Calculated properties

Crystal & Space group & Method & Permittivity at 633 nm (ε1) & Permittivity at 633 nm (ε2) \\
\hline
As2Ba2Ir2N & P-1 & DFT (r2SCAN) & 2.7 & 9.0 \\
Al2ScY4 & R-3m & DFT (r2SCAN) & -2.3 & 15 \\
AuBPdPt & R3m & DFT (r2SCAN) & -4.1 & 19 \\
Au8MgSn2 & Immm & DFT (r2SCAN) & -18 & 15 \\
CoGa6Sr & P4/mmm & DFT (r2SCAN) & 0.19 & 20 \\
Sc2Rh3Zn & P-3m1 & DFT (r2SCAN) & -3.4 & 16 \\
C6Hf5Ti & C2/m & DFT (r2SCAN) & 3.8 & 15 \\
La2Rh6GeB & Pmmn & DFT (r2SCAN) & 0.29 & 21 \\
YNiP & P-6m2 & DFT (r2SCAN) & -3.1 & 11 \\
AlGa5Sc & P4/mmm & DFT (r2SCAN) & -20 & 23 \\
As3Ba2Pd4Zn & P-4m2 & DFT (r2SCAN) & -7.1 & 11 \\
AgAlMg14 & P4/mmm & DFT (r2SCAN) & -31 & 10 \\
MgNbSc2 & P4/mmm & DFT (r2SCAN) & -7.4 & 21 \\
Mg2Pt3Sn2 & R3m & DFT (r2SCAN) & -7.3 & 13 \\
HfZr5 & P-62m & DFT (r2SCAN) & -1.6 & 29 \\
Sr2CaMg3Sn4 & P-4m2 & DFT (r2SCAN) & 12 & 20 \\
YIrC2 & Amm2 & DFT (r2SCAN) & 11 & 12 \\
CaMg2Cu9 & P63/mmc & DFT (r2SCAN) & -14 & 8.7 \\
RhSc3Te2Zr3 & P-62m & DFT (r2SCAN) & -1.4 & 21 \\
HfIr2SrTi & I-4m2 & DFT (r2SCAN) & 4.9 & 17 \\
AsSb2Se3Y6 & C2/m & r2SCAN+rVV10 & 4.7 & 3.6 \\
CrGa2MnPd4 & P4/mmm & DFT (r2SCAN) & -0.27 & 23 \\
AlGaSn & F-43m & DFT (r2SCAN) & -37 & 12 \\
Am2O7Ta2 & Fd-3m & DFT (r2SCAN) & 2.7 & 1.0 \\